HSE06+D3 run on Cd4 S1 Se1 Te2 (I-42m, tetragonal) finished: net moment = 0.0 μB per atom
HSE06 run on O4 Ra1 Sn3 (P-62c, hexagonal) finished: calculated least direct gap = 2.58 eV, calculated band gap with spin-orbit coupling = 2.56 eV
r2SCAN run on Ag2CdSnSeS3 (Pc) finished: net moment = 0.0 μB per atom
RPBE run on Au1 Ba1 Ga1 (201) (P2_13, cubic) finished: adsorption energy of CO by RPBE = -0.55 eV
r2SCAN+rVV10 run on Br2 Cl1 Rb3 (P-3m1, trigonal) finished: energy of formation = -2.1 eV per atom
PBEsol run on As8 Cu1 O32 Sr3 Zr4 (P1, triclinic) (remark: the magnetic order is undecided) finished: net moment = 0.0 μB per atom
RPA on RPBE's orbitals, for r2SCAN's lowest face run on AlB2-type hafnium diboride finished: surface energy by the RPA = 3.30 J/m²
r2SCAN+rVV10 run on Nb1 Se2 Ta3 (P4mm, tetragonal) finished: density = 11.65 g/cm³, energy above competing phases = 7 meV/atom, cohesive energy = 6.78 eV/atom, states at Fermi level = 0.58 per eV per atom
r2SCAN run on MnFeP2 (Pmc21), (100) surface finished: surface energy = 1.6 J/m²
r2SCAN run on Hf2 N1 Zr1 (021) (Cmmm, orthorhombic) finished: work function = 3.3 eV
r2SCAN+rVV10 run on In2 Pd3 Sr1 (P6/mmm, hexagonal) finished: bulk modulus = 99 GPa
r2SCAN run on K2MoS4 (dipotassium tetrathiomolybdate) (Pnma, orthorhombic) finished: density = 2.53 g/cm³, energy above competing phases = -51 meV/atom, cohesive energy = 3.86 eV/atom
r2SCAN+rVV10 run on HgZn2Te3 (Cc) finished: volume = 30 Å³ per atom
r2SCAN run on Ga3 La3 Ni2 (Cmcm, orthorhombic) finished: bulk modulus = 63 GPa
r2SCAN+rVV10 run on Cd1 F4 In2 (I4/mmm, tetragonal) finished: energy of formation = -2.2 eV per atom
r2SCAN run on Mo1 O6 Sc2 (P4_2/mnm, tetragonal), temperature: 300, carriers: electrons, doping: 19 finished: mobility of electrons at 300 K by AMSET along the second-best axis = 5 cm²/(V s), share of polar phonons in the pure crystal's scattering of electrons at 300 K = 98 %, rate at which polar phonons scatter electrons in the pure crystal at 300 K = 64.0 per ps, mobility with 10¹⁹ electrons per cm³ at 300 K by AMSET = 11 cm²/(V s), conductivity with 10¹⁹ electrons per cm³ at 300 K by AMSET = 17 S/cm, peak power factor with electrons at 300 K by AMSET along the best axis = 28.1 μW/(cm K²)